{"formula": "stannite HgCu2SiTe4", "xc": "DFT (r2SCAN)", "average volume per atom [Å^3/atom]": 28.0}